DFT results

Within transition-state theory on ωB97M(2)//PBE0-D3(BJ), the gas-phase reaction SnBr4 + NH3 → SnBr3(NH2) + HBr (remark: not checked against measurements; the saddle lies below the separated products; the barrier from the reactants' complex may be much higher) is found to have a log10 of the pseudo-first-order rate coefficient (s⁻¹) at 200 °C under 100 Pa of the co-reactant of -5.1, a log10 of the pseudo-first-order rate coefficient (s⁻¹) at 300 °C under 100 Pa of the co-reactant of -3.6 and a log10 of the pseudo-first-order rate coefficient (s⁻¹) at 400 °C under 100 Pa of the co-reactant of -2.5.